First-principles data

Cu3LaO4 (Pm-3n), Ag replacing Cu (AgCu), 1 in every 12 substituted; MS0 (remark: doubtful: it includes the strain energy of another functional's geometry); substitution energy 0.46 eV
zirconium monogermanide (Pnma), (110) slab, film thickness 6.8 Å; BEEF-vdW; work function 3.84 eV
ordered In0.4Ga0.2Al0.4As (Imm2), (010) slab, film thickness 6.2 Å; GGA-PBEsol (remark: doubtful: the gap is so narrow that the bands may be crossed or inverted); calculated band gap 0.10 eV
VCsSSe2 (P-1), (100) slab, film thickness 10.9 Å; GGA-PBEsol; electron affinity 3.84 eV
HgAgRbTe2 (C2/m), (100) slab, film thickness 13.7 Å; PET-OMAD-S (machine-learned potential); surface energy 0.15 J/m²
InPd4Sc2Y (R-3m), neutral Sc-on-Y antisite (ScY), supercell of 32 atoms; HSE06 hybrid DFT; density of states within about 0.4 eV of the Fermi level 0.469 states/eV per atom
IrZr2P (P21/m), (010) slab, film thickness 3.8 Å; r2SCAN+rVV10; density of states within about 0.2 eV of the Fermi level 0.754 states/eV per atom
SnAg2, (100) surface slab, thickness: approx. 7 Å; N12; work function 3.92 eV
Ca3PdCu (P21/m), (010) surface, 6.3 Å film; PET-MAD-S 1.6 (machine-learned potential); surface energy 0.79 J/m²
RhSrPF (P4/nmm), Sb replacing P (SbP), 1 in every 8 substituted; vdW-DF3-opt1; density of states within about 0.4 eV of the Fermi level 0.426 states/eV per atom
AlPd2 (Pnma); PET-OMAD-S (machine-learned potential); volume 14.1 Å³ per atom
Au5Ag4Al (P4/mmm), (110) surface, 4.2 Å film; HSE06 hybrid DFT; calculated band gap 0.00 eV